Relaxed structures from a DFT study of AlI3 adsorbed on Al/Ni-terminated NiAl(110) precovered with 3.0 (EtCp) per nm²

They can include metastable forms and reference structures, such as a clean host or a free molecule. Learned potentials proposed many of the starting structures, and made any amorphous part.

A slab (Al57C35H45I3Ni56), relaxed in rev-vdW-DF2 with the first 56 atoms held:
196
Lattice="14.112 0 0 -4.704 11.6418 0 0 0 27.5" pbc="T T F"
Ni 0 0 6
Ni 7.056 0 6
Al 4.704 0.832 6
Al 11.76 0.832 6
Ni 2.352 1.663 6
Ni 9.408 1.663 6
Al 0 2.495 6
Al 7.056 2.495 6
Ni 4.704 3.326 6
Ni 11.76 3.326 6
Al 2.352 4.158 6
Al 9.408 4.158 6
Ni 0 4.989 6
Ni 7.056 4.989 6
Al -2.352 5.821 6
Al 4.704 5.821 6
Ni 2.352 6.652 6
Ni 9.408 6.652 6
Al 0 7.484 6
Al 7.056 7.484 6
Ni -2.352 8.316 6
Ni 4.704 8.316 6
Al 2.352 9.147 6
Al 9.408 9.147 6
Ni 0 9.979 6
Ni 7.056 9.979 6
Al -2.352 10.81 6
Al 4.704 10.81 6
Ni 3.528 0 8.037
Ni 10.584 0 8.037
Al 1.176 0.832 8.037
Al 8.232 0.832 8.037
Ni 5.88 1.663 8.037
Ni 12.936 1.663 8.037
Al 3.528 2.495 8.037
Al 10.584 2.495 8.037
Ni 1.176 3.326 8.037
Ni 8.232 3.326 8.037
Al -1.176 4.158 8.037
Al 5.88 4.158 8.037
Ni 3.528 4.989 8.037
Ni 10.584 4.989 8.037
Al 1.176 5.821 8.037
Al 8.232 5.821 8.037
Ni -1.176 6.652 8.037
Ni 5.88 6.652 8.037
Al 3.528 7.484 8.037
Al 10.584 7.484 8.037
Ni 1.176 8.316 8.037
Ni 8.232 8.316 8.037
Al -1.176 9.147 8.037
Al 5.88 9.147 8.037
Ni -3.528 9.979 8.037
Ni 3.528 9.979 8.037
Al 1.176 10.81 8.037
Al 8.232 10.81 8.037
Al 4.717 0.829 10.038
Al 7.058 2.504 10.005
Al 9.386 4.159 10.018
Ni 7.023 5.015 10.041
Al -2.34 5.817 10.031
Ni 2.357 6.614 10.045
Al 0.001 7.495 10.02
Al 2.346 9.139 10.02
Al 9.423 9.156 10.044
Ni 0.01 9.986 10.049
Al -2.37 10.795 10.049
Ni 2.343 11.625 10.035
Ni 14.105 0.013 10.051
Al 11.75 0.84 10.082
Ni 2.36 1.7 10.074
Ni 9.426 1.659 10.076
Al -0.009 2.498 10.097
Ni 4.672 3.35 10.083
Ni 11.754 3.303 10.055
Al 2.354 4.151 10.146
Ni 0.029 4.972 10.055
Al 4.701 5.831 10.13
Ni 9.425 6.678 10.087
Al 7.068 7.484 10.112
Ni -2.373 8.32 10.116
Ni 4.742 8.324 10.086
Ni 7.024 9.954 10.119
Al 4.717 10.822 10.074
Ni 5.95 1.652 11.915
Ni 8.197 3.304 11.945
Ni 10.555 4.968 11.916
Ni -1.129 6.678 11.943
Ni 3.476 9.959 11.931
Ni -1.145 11.586 11.908
Al 1.207 0.829 12.043
Al 3.463 7.531 12.044
Ni 1.162 8.35 11.957
Ni 8.346 8.37 12.034
Al 8.21 10.841 12.003
Al 8.219 0.809 12.103
Ni 12.899 1.691 12.138
Al 5.904 4.136 12.114
Al -1.225 4.208 12.074
Al 8.244 5.761 12.111
Al 1.146 5.876 12.128
Ni 5.936 6.666 12.141
Ni -3.557 10.024 12.115
Ni 5.878 11.632 12.113
Al 3.619 2.387 12.159
Al 10.507 2.569 12.197
Ni 1.102 3.314 12.155
Ni 3.49 5.064 12.198
Al 10.667 7.393 12.21
Al -1.148 9.138 12.153
Al 5.864 9.119 12.274
Al 1.208 10.801 12.427
C 9.587 8.607 13.943
C 11.86 0.181 13.973
H 8.469 8.546 13.966
C 1.821 2.789 14.134
C 1.307 4.125 14.096
H 5.016 6.46 14.063
C 10.43 0.358 14.173
C 12.515 1.472 14.232
C 3.284 2.83 14.187
C 3.653 4.249 14.154
C 2.462 5.066 14.157
C 5.819 7.184 14.245
C -3.823 9.84 14.272
H 7.628 10.885 14.301
C 10.411 7.525 14.446
H 4.514 9.028 14.434
H -0.333 11.267 14.399
H 1.267 1.938 14.533
H 0.346 4.401 14.533
H 11.941 4.452 14.54
H -4.331 10.786 14.46
H 5.06 11.202 14.495
H 6.172 1.603 14.579
C 10.247 1.727 14.613
H 4.578 4.576 14.637
H 10.06 6.503 14.58
C 5.512 8.591 14.553
H -0.597 1.509 14.669
C 11.483 2.367 14.718
H 3.834 2.129 14.822
H 1.465 6.876 14.812
C 0.691 11.155 14.767
H 9.295 2.16 14.919
H 3.215 6.942 14.944
C 6.269 0.598 14.987
C -2.63 9.475 14.973
H 7.392 5.845 15.097
C 2.35 6.272 15.075
C 6.926 6.83 15.072
C -2.555 8.085 15.081
C 11.713 3.707 15.336
H -0.513 7.506 15.28
H -1.933 10.186 15.417
H 9.642 4.365 15.532
C 1.166 10.036 15.532
H -1.664 6.229 15.62
C 6.416 8.991 15.562
H 0.674 9.068 15.588
C -1.481 7.302 15.771
C 7.267 0.163 15.925
C 7.282 7.918 15.881
H 8.253 0.624 16.047
H 12.624 3.646 15.961
H 6.407 9.957 16.069
C 10.53 4.208 16.165
C 2.312 10.398 16.218
C 2.274 5.8 16.534
H 3.515 8.672 16.619
H 1.405 5.143 16.696
H 10.767 5.162 16.658
H 3.177 5.236 16.813
H 9.032 8.752 16.808
H 10.253 3.486 16.947
I 6.438 3.751 16.856
H 8.901 6.992 16.915
C 8.317 7.924 16.967
H 2.18 6.655 17.216
C 3.109 9.543 17.163
C -1.391 7.616 17.27
H -1.156 8.677 17.445
Al 6.359 1.265 17.53
H 3.982 10.111 17.524
H -0.61 7.009 17.751
H -2.347 7.4 17.772
I 3.959 0.542 17.978
H 1.394 8.506 18.037
C 7.685 8.054 18.361
C 2.291 9.051 18.365
H 7.106 8.985 18.451
H 7.005 7.213 18.558
H 2.892 8.38 18.997
H 1.957 9.893 18.986
H 8.459 8.061 19.142
I 7.979 1.031 19.477

A slab (Al57C35H45I3Ni56), relaxed in rev-vdW-DF2 with the first 56 atoms held:
196
Lattice="14.112 0 0 -4.704 11.6418 0 0 0 27.5" pbc="T T F"
Ni 0 0 6
Ni 7.056 0 6
Al 4.704 0.832 6
Al 11.76 0.832 6
Ni 2.352 1.663 6
Ni 9.408 1.663 6
Al 0 2.495 6
Al 7.056 2.495 6
Ni 4.704 3.326 6
Ni 11.76 3.326 6
Al 2.352 4.158 6
Al 9.408 4.158 6
Ni 0 4.989 6
Ni 7.056 4.989 6
Al -2.352 5.821 6
Al 4.704 5.821 6
Ni 2.352 6.652 6
Ni 9.408 6.652 6
Al 0 7.484 6
Al 7.056 7.484 6
Ni -2.352 8.316 6
Ni 4.704 8.316 6
Al 2.352 9.147 6
Al 9.408 9.147 6
Ni 0 9.979 6
Ni 7.056 9.979 6
Al -2.352 10.81 6
Al 4.704 10.81 6
Ni 3.528 0 8.037
Ni 10.584 0 8.037
Al 1.176 0.832 8.037
Al 8.232 0.832 8.037
Ni 5.88 1.663 8.037
Ni 12.936 1.663 8.037
Al 3.528 2.495 8.037
Al 10.584 2.495 8.037
Ni 1.176 3.326 8.037
Ni 8.232 3.326 8.037
Al -1.176 4.158 8.037
Al 5.88 4.158 8.037
Ni 3.528 4.989 8.037
Ni 10.584 4.989 8.037
Al 1.176 5.821 8.037
Al 8.232 5.821 8.037
Ni -1.176 6.652 8.037
Ni 5.88 6.652 8.037
Al 3.528 7.484 8.037
Al 10.584 7.484 8.037
Ni 1.176 8.316 8.037
Ni 8.232 8.316 8.037
Al -1.176 9.147 8.037
Al 5.88 9.147 8.037
Ni -3.528 9.979 8.037
Ni 3.528 9.979 8.037
Al 1.176 10.81 8.037
Al 8.232 10.81 8.037
Al 4.716 0.83 10.039
Al 7.058 2.505 10.004
Al 9.385 4.161 10.018
Ni 7.022 5.016 10.04
Al -2.341 5.817 10.031
Ni 2.356 6.616 10.045
Al 0 7.497 10.02
Al 2.345 9.14 10.02
Al 9.422 9.157 10.044
Al -2.372 10.796 10.048
Ni 2.341 11.627 10.036
Ni 14.103 0.014 10.051
Al 11.749 0.841 10.082
Ni 2.358 1.702 10.073
Ni 9.425 1.66 10.076
Al -0.011 2.499 10.097
Ni 11.752 3.304 10.056
Ni 4.671 3.352 10.082
Al 2.353 4.152 10.146
Ni 0.027 4.973 10.055
Al 4.7 5.833 10.129
Ni 9.424 6.679 10.087
Al 7.068 7.486 10.112
Ni -2.374 8.321 10.115
Ni 4.741 8.326 10.087
Ni 0.009 9.987 10.05
Ni 7.023 9.956 10.119
Al 4.716 10.823 10.075
Ni 5.951 1.657 11.915
Ni 8.196 3.306 11.945
Ni 10.553 4.969 11.916
Ni -1.131 6.679 11.943
Ni 3.474 9.962 11.932
Ni -1.149 11.586 11.907
Al 1.205 0.83 12.043
Al 3.462 7.533 12.044
Ni 1.161 8.352 11.957
Ni 8.345 8.372 12.034
Al 8.209 10.843 12.004
Al 8.218 0.811 12.103
Ni 12.896 1.692 12.139
Al 5.902 4.139 12.112
Al -1.227 4.21 12.074
Al 8.242 5.763 12.111
Al 1.144 5.878 12.129
Ni 5.935 6.668 12.139
Ni -3.558 10.025 12.115
Ni 5.876 11.634 12.113
Al 3.616 2.39 12.156
Al 10.505 2.57 12.197
Ni 1.099 3.315 12.153
Ni 3.487 5.068 12.197
Al 10.665 7.395 12.211
Al -1.15 9.139 12.153
Al 5.863 9.121 12.276
Al 1.205 10.804 12.421
C 9.586 8.609 13.942
C 11.86 0.186 13.975
H 8.468 8.548 13.965
C 1.818 2.791 14.131
C 1.303 4.126 14.094
H 5.016 6.463 14.058
C 10.43 0.36 14.173
C 12.513 1.477 14.235
C 3.281 2.833 14.184
C 3.649 4.253 14.151
C 2.457 5.069 14.155
C 5.819 7.187 14.245
C -3.823 9.84 14.273
H 7.63 10.89 14.302
C 10.408 7.525 14.446
H 4.514 9.03 14.434
H -0.362 11.307 14.38
H 1.266 1.94 14.531
H 0.341 4.402 14.532
H 11.93 4.456 14.541
H -4.33 10.788 14.46
H 5.061 11.202 14.495
H 6.155 1.634 14.57
C 10.244 1.728 14.613
H 4.573 4.581 14.636
H 10.055 6.503 14.579
C 5.512 8.593 14.553
H -0.599 1.516 14.671
C 11.479 2.37 14.72
C 0.661 11.188 14.749
H 3.83 2.135 14.822
H 1.464 6.882 14.812
H 9.29 2.16 14.917
H 3.214 6.939 14.949
C 6.246 0.625 14.973
C -2.633 9.474 14.977
H 7.392 5.847 15.095
C 2.346 6.274 15.075
C 6.926 6.832 15.071
C -2.559 8.083 15.084
C 11.705 3.711 15.338
H -0.517 7.508 15.303
H -1.935 10.184 15.423
H 9.632 4.364 15.533
C 1.13 10.064 15.509
H -1.669 6.226 15.62
C 6.416 8.993 15.563
H 0.632 9.098 15.561
C -1.49 7.299 15.78
C 7.241 0.181 15.908
C 7.282 7.919 15.881
H 8.229 0.637 16.033
H 12.617 3.653 15.962
H 6.407 9.958 16.071
C 10.521 4.209 16.166
C 2.278 10.416 16.196
C 2.263 5.798 16.534
H 3.475 8.684 16.587
H 1.389 5.146 16.692
H 10.756 5.162 16.66
H 3.162 5.227 16.812
H 9.036 8.748 16.804
H 10.245 3.485 16.948
I 6.421 3.766 16.865
H 8.898 6.989 16.915
C 8.318 7.924 16.966
C 3.072 9.553 17.136
H 2.174 6.651 17.217
C -1.419 7.602 17.283
Al 6.336 1.276 17.521
H -1.188 8.662 17.467
H 3.946 10.116 17.501
H -0.643 6.993 17.769
H -2.381 7.382 17.771
I 3.934 0.556 17.964
H 1.353 8.514 18.001
C 2.249 9.058 18.334
C 7.689 8.059 18.361
H 7.115 8.993 18.45
H 7.006 7.221 18.561
H 2.849 8.386 18.966
H 1.914 9.898 18.956
H 8.465 8.064 19.14
I 7.955 1.024 19.466

A slab (Al57C35H45I3Ni56), relaxed in rev-vdW-DF2 with the first 56 atoms held:
196
Lattice="14.112 0 0 -4.704 11.6418 0 0 0 27.5" pbc="T T F"
Ni 0 0 6
Ni 7.056 0 6
Al 4.704 0.832 6
Al 11.76 0.832 6
Ni 2.352 1.663 6
Ni 9.408 1.663 6
Al 0 2.495 6
Al 7.056 2.495 6
Ni 4.704 3.326 6
Ni 11.76 3.326 6
Al 2.352 4.158 6
Al 9.408 4.158 6
Ni 0 4.989 6
Ni 7.056 4.989 6
Al -2.352 5.821 6
Al 4.704 5.821 6
Ni 2.352 6.652 6
Ni 9.408 6.652 6
Al 0 7.484 6
Al 7.056 7.484 6
Ni -2.352 8.316 6
Ni 4.704 8.316 6
Al 2.352 9.147 6
Al 9.408 9.147 6
Ni 0 9.979 6
Ni 7.056 9.979 6
Al -2.352 10.81 6
Al 4.704 10.81 6
Ni 3.528 0 8.037
Ni 10.584 0 8.037
Al 1.176 0.832 8.037
Al 8.232 0.832 8.037
Ni 5.88 1.663 8.037
Ni 12.936 1.663 8.037
Al 3.528 2.495 8.037
Al 10.584 2.495 8.037
Ni 1.176 3.326 8.037
Ni 8.232 3.326 8.037
Al -1.176 4.158 8.037
Al 5.88 4.158 8.037
Ni 3.528 4.989 8.037
Ni 10.584 4.989 8.037
Al 1.176 5.821 8.037
Al 8.232 5.821 8.037
Ni -1.176 6.652 8.037
Ni 5.88 6.652 8.037
Al 3.528 7.484 8.037
Al 10.584 7.484 8.037
Ni 1.176 8.316 8.037
Ni 8.232 8.316 8.037
Al -1.176 9.147 8.037
Al 5.88 9.147 8.037
Ni -3.528 9.979 8.037
Ni 3.528 9.979 8.037
Al 1.176 10.81 8.037
Al 8.232 10.81 8.037
Ni 9.374 1.678 10.012
Al 7.07 2.554 10.046
Ni 11.751 3.314 10.039
Al 11.735 5.807 10.039
Ni 2.367 6.638 10.037
Al -0.014 7.478 9.991
Al 7.074 7.512 10.025
Ni 4.745 8.342 10.041
Al 2.371 9.193 10.043
Al 4.65 10.813 10.05
Ni 7.075 0.07 10.072
Al 4.666 0.822 10.061
Al 11.775 0.84 10.055
Al -0.01 2.466 10.095
Ni 4.665 3.339 10.099
Al 2.352 4.161 10.131
Al 9.416 4.185 10.1
Ni 0.004 4.956 10.071
Ni 7.06 5.03 10.076
Al 4.705 5.844 10.053
Ni 9.421 6.662 10.05
Ni -2.387 8.333 10.079
Al 9.381 9.143 10.101
Ni -0.05 9.978 10.072
Ni 7.049 10 10.072
Al -2.373 10.823 10.082
Ni 9.37 11.604 10.129
Ni 2.375 1.701 10.166
Ni 10.515 0.007 11.869
Ni 5.895 1.695 11.876
Ni -1.165 6.666 11.898
Ni 1.16 8.297 11.873
Al 10.511 2.495 11.992
Al -1.211 4.127 12.041
Ni 5.918 6.759 12
Al 3.537 7.566 12.032
Al 1.181 10.83 12.014
Al 1.134 0.86 12.066
Ni 1.096 3.338 12.146
Ni 8.189 3.369 12.067
Al 5.842 4.243 12.084
Ni 3.554 5.161 12.112
Al 8.294 5.822 12.082
Al 1.149 5.88 12.08
Al 10.54 7.496 12.121
Ni 8.13 8.277 12.085
Al 5.829 9.209 12.128
Ni -3.549 9.976 12.076
Ni 3.493 10.025 12.144
Ni -1.186 11.565 12.15
Ni 12.863 1.602 12.163
Ni 10.703 5.046 12.173
Al -1.138 9.05 12.178
Al 8.248 0.886 12.336
Al 3.604 2.456 12.259
Al 8.192 10.766 12.315
H 12.55 3.834 13.949
C 1.302 4.421 13.986
C 11.795 4.674 14.009
C 2.481 5.329 13.961
C 2.613 10.773 13.978
C -2.276 11.351 14.005
C 1.808 3.082 14.107
C 3.659 4.505 14.058
C -3.061 10.115 14.088
H 1.546 10.544 14.11
H 11.356 1.859 14.203
Al 6.708 7.211 14.164
C 12.321 1.347 14.26
C 3.279 3.09 14.261
C -0.896 11.016 14.289
H 6.616 10.984 14.252
H 1.982 0.644 14.354
H 2.448 6.317 14.43
C 7.748 0.45 14.492
I 7.269 4.019 14.518
H 0.371 4.726 14.472
H 4.56 4.898 14.523
H -0.863 6.354 14.498
H 3.405 8.739 14.542
C -2.136 9.089 14.501
C 3.555 9.815 14.509
H -4.075 10.121 14.489
C 7.541 11.528 14.462
H 4.549 0.103 14.608
H 7.035 1.265 14.637
H 1.194 2.31 14.57
H 10.085 3.306 14.625
H 1.108 8.695 14.563
H -2.421 8.065 14.739
C -0.851 9.612 14.662
C -1.696 5.74 14.842
C 10.747 4.122 14.897
C 13.238 1.816 15.263
C 0.292 8.869 15.292
C 4.465 10.502 15.338
C 8.839 0.219 15.38
H 4.939 2.239 15.377
C 3.858 2.421 15.508
H -0.656 2.863 15.484
C 8.392 11.204 15.53
I 8.875 7.538 15.555
H -0.063 7.863 15.556
H 3.385 1.442 15.655
H 5.261 10.031 15.912
C 13.735 0.74 15.999
H 8.506 10.211 15.959
H 9.119 2.222 16.073
C 10.774 4.772 16.093
C -2.296 5.779 16.075
I 5.098 7.058 16.232
C 9.434 1.204 16.337
H 10.536 1.176 16.291
H 1.197 10.57 16.356
C 0.828 9.553 16.558
H 1.556 0.307 16.814
C 3.633 3.257 16.776
H 4.216 4.188 16.762
H 2.57 3.529 16.886
H 10.115 4.582 16.942
H -1.809 7.68 16.962
H 1.665 8.978 16.981
C 0.612 0.797 17.126
H 0.226 6.189 17.218
H 0.864 1.849 17.337
C -1.918 6.623 17.259
H 0.036 9.627 17.319
H 3.928 2.685 17.669
C 8.989 0.909 17.78
H 7.892 0.958 17.868
C -0.618 6.142 17.923
H 11.374 6.597 17.995
H 4.604 11.546 18.094
H 9.304 10.691 18.228
H -0.714 5.097 18.254
C 0.107 0.115 18.404
H 9.423 1.642 18.475
H 13.29 0.587 18.756
H -0.365 6.758 18.799
H 0.855 0.182 19.207

A slab (Al57C35H45I3Ni56), relaxed in rev-vdW-DF2 with the first 56 atoms held:
196
Lattice="14.112 0 0 -4.704 11.6418 0 0 0 27.5" pbc="T T F"
Ni 0 0 6
Ni 7.056 0 6
Al 4.704 0.832 6
Al 11.76 0.832 6
Ni 2.352 1.663 6
Ni 9.408 1.663 6
Al 0 2.495 6
Al 7.056 2.495 6
Ni 4.704 3.326 6
Ni 11.76 3.326 6
Al 2.352 4.158 6
Al 9.408 4.158 6
Ni 0 4.989 6
Ni 7.056 4.989 6
Al -2.352 5.821 6
Al 4.704 5.821 6
Ni 2.352 6.652 6
Ni 9.408 6.652 6
Al 0 7.484 6
Al 7.056 7.484 6
Ni -2.352 8.316 6
Ni 4.704 8.316 6
Al 2.352 9.147 6
Al 9.408 9.147 6
Ni 0 9.979 6
Ni 7.056 9.979 6
Al -2.352 10.81 6
Al 4.704 10.81 6
Ni 3.528 0 8.037
Ni 10.584 0 8.037
Al 1.176 0.832 8.037
Al 8.232 0.832 8.037
Ni 5.88 1.663 8.037
Ni 12.936 1.663 8.037
Al 3.528 2.495 8.037
Al 10.584 2.495 8.037
Ni 1.176 3.326 8.037
Ni 8.232 3.326 8.037
Al -1.176 4.158 8.037
Al 5.88 4.158 8.037
Ni 3.528 4.989 8.037
Ni 10.584 4.989 8.037
Al 1.176 5.821 8.037
Al 8.232 5.821 8.037
Ni -1.176 6.652 8.037
Ni 5.88 6.652 8.037
Al 3.528 7.484 8.037
Al 10.584 7.484 8.037
Ni 1.176 8.316 8.037
Ni 8.232 8.316 8.037
Al -1.176 9.147 8.037
Al 5.88 9.147 8.037
Ni -3.528 9.979 8.037
Ni 3.528 9.979 8.037
Al 1.176 10.81 8.037
Al 8.232 10.81 8.037
Al 4.713 0.838 10.034
Al 7.048 2.487 10.024
Al 9.386 4.146 10.018
Ni 7.021 4.995 10.047
Al -2.344 5.819 10.031
Ni 2.362 6.607 10.03
Al -0.003 7.512 10.017
Al 2.347 9.136 10.019
Al 9.424 9.164 10.04
Ni 2.334 11.623 10.034
Ni 0.016 0.034 10.071
Al 11.76 0.842 10.087
Ni 9.426 1.649 10.088
Ni 2.367 1.692 10.055
Al 0.009 2.518 10.116
Ni 4.667 3.338 10.073
Ni 11.763 3.303 10.065
Al 2.343 4.142 10.117
Ni 0.023 4.987 10.051
Al 4.705 5.82 10.114
Ni 9.422 6.671 10.079
Al 7.068 7.476 10.105
Ni -2.376 8.336 10.112
Ni 4.737 8.31 10.093
Ni 7.023 9.948 10.125
Ni 0.014 10.001 10.054
Al -2.356 10.812 10.071
Al 4.711 10.812 10.074
Ni 3.594 0.009 11.945
Ni 10.544 4.957 11.912
Ni -1.142 6.71 11.935
Ni 3.464 9.948 11.934
Ni 5.897 1.626 11.953
Ni 8.201 3.287 11.954
Ni 1.161 8.365 11.956
Ni 8.353 8.353 12.019
Al 8.214 10.844 12.002
Al 8.194 0.801 12.107
Al 1.238 0.868 12.075
Ni 12.954 1.706 12.131
Al 5.898 4.099 12.127
Al -1.234 4.233 12.088
Ni 3.51 4.971 12.117
Al 8.239 5.745 12.102
Al 1.127 5.921 12.093
Ni 5.936 6.624 12.113
Al 3.454 7.503 12.05
Ni -3.565 10.032 12.107
Ni 5.872 11.618 12.093
Al 3.593 2.428 12.243
Al 10.521 2.554 12.217
Ni 1.123 3.414 12.199
Al 10.657 7.391 12.188
Al -1.154 9.182 12.152
Al 5.869 9.102 12.262
Al 1.193 10.807 12.49
C 11.891 0.12 13.947
C 9.543 8.504 13.931
C 1.866 4.693 14.018
H 5.071 6.431 13.952
H 8.426 8.432 13.95
C 10.47 0.334 14.148
C 12.582 1.387 14.219
C 3.323 4.625 14.165
C 5.877 7.118 14.242
C -3.887 9.755 14.236
C 1.315 3.397 14.331
H 1.325 5.61 14.303
H 7.625 10.806 14.274
C 10.387 7.446 14.441
H 4.637 8.989 14.384
H 9.685 10.677 14.447
C 5.633 8.542 14.493
H 5.08 11.193 14.463
H -0.52 1.381 14.63
C 10.323 1.703 14.595
H 0.286 3.257 14.648
C 3.6 3.264 14.608
H 12.156 4.374 14.61
H 10.074 6.409 14.556
H 1.677 0.552 14.705
C 11.578 2.307 14.711
H 3.85 5.447 14.656
H 5.145 0.531 14.759
C 2.405 2.558 14.767
H 9.395 2.153 14.943
H 4.579 2.924 14.95
H 2.724 7.47 14.947
C -2.682 9.417 14.932
H 0.028 9.533 14.963
C 1.194 11.419 14.978
H 7.821 0.89 15.072
C 6.92 6.714 15.113
H -0.545 7.407 15.114
C -2.58 8.029 15.055
C 0.978 10.042 15.109
H 7.315 5.7 15.191
H -1.987 10.145 15.346
C 2.249 1.21 15.386
C 11.825 3.628 15.367
H 9.77 4.363 15.429
C 7.234 0.058 15.476
H 3.238 0.74 15.5
C 6.522 8.919 15.535
C 2.166 9.412 15.604
H -1.689 6.197 15.659
C -1.467 7.27 15.71
C 3.114 10.405 15.785
C 7.308 7.808 15.911
C 2.337 7.947 15.874
H 1.348 7.493 16.043
H 6.548 9.893 16.028
H 12.677 3.514 16.064
C 10.607 4.167 16.119
H 4.109 10.264 16.201
H 10.846 5.104 16.64
H 0.557 1.72 16.693
C 1.558 1.266 16.757
H 10.256 3.445 16.87
H 4.285 7.973 16.875
H 9.041 8.599 16.895
I 6.596 3.368 17.029
H 8.873 6.84 16.993
C 3.261 7.612 17.047
C 8.306 7.785 17.03
H 1.446 0.252 17.169
H 3.316 6.523 17.201
C -1.226 7.687 17.165
H -0.93 8.744 17.245
Al 7.067 0.858 17.405
H 2.157 1.854 17.467
H -0.425 7.084 17.62
H -2.138 7.547 17.766
H 2.891 8.073 17.974
C 7.63 7.925 18.403
I 9.397 0.672 18.462
H 7.069 8.869 18.475
H 6.925 7.099 18.574
I 0.492 11.36 18.68
H 8.377 7.911 19.209
